Cs2Tl2TeSe2 (space group C2/m) by r2SCAN+rVV10 shifted to the HSE06 gap -> α_direct at λ = 589 nm 27 per μm
C24H18Cl2N4O2 (space group P-1) by r2SCAN+rVV10 shifted to the HSE06 gap -> α_direct at λ = 589 nm 12 per μm
Co(10-10)/BiOBr monolayer junction by r2SCAN+rVV10 with HSE06 band edges (remark: this method failed a lab check: a barrier's change between two contacts, against spectra) -> E_c − E_F at the interface -0.67 eV
Ba2Sn (space group Pnma), interstitial Sn by r2SCAN with HSE06 band edges (remark: further charges may be stable) -> charge-state transition level (+/0) referenced to the VBM 0.06 eV, charge-state transition level (+/0) under the CBM 0.30 eV
FeNi7Pd2 (space group P2/m) by r2SCAN with spin–orbit coupling -> magnetocrystalline anisotropy constant 0.73 MJ/m³, E_MCA 0.067 meV per magnetic atom, anisotropy field 2.1 T, dimensionless magnetic hardness (κ) 1.10, theoretical limit of the magnetic energy product (BH)_max 150 kJ/m³
Ba4AuSb2 (space group R-3m), 197Au Mössbauer spectrum by r2SCAN+rVV10 -> quadrupole splitting (QS) at the Au site -0.23 mm/s, V_zz(Au) -2.21 ×10²¹ V/m², EFG asymmetry parameter η at the Au site 0.00
Cu2ZnGeTe3S (space group Cm) by GW (G₀W₀@HSE06) -> computed band gap E_g 0.78 eV
ZnAuF6 (space group R-3) by DFT-r2SCAN -> V_zz(Au) -22.9 ×10²¹ V/m², EFG asymmetry parameter η at the Au site 0.04
NaTlAu2Te2 (space group P-3m1) by r2SCAN+rVV10 -> V_zz(Au) 34.4 ×10²¹ V/m², EFG asymmetry parameter η at the Au site 0.00, absolute value of the nuclear quadrupole coupling constant of gold 455 MHz, max. NQR freq. (Au) 227 MHz
IrIn2 (space group Fddd) by DFT-r2SCAN -> V_zz(Ir) -21.3 ×10²¹ V/m², EFG asymmetry parameter η at the Ir site 0.44, absolute value of the nuclear quadrupole coupling constant of iridium 420 MHz, max. NQR freq. (Ir) 217 MHz
Sr2NiSi (space group R3m) by r2SCAN+rVV10 -> net magnetization 0.00 μB/atom
Ti3V3Ga2 (space group Pmm2) by r2SCAN with spin–orbit coupling -> magnetocrystalline anisotropy constant 0.025 MJ/m³, E_MCA 0.0064 meV per magnetic atom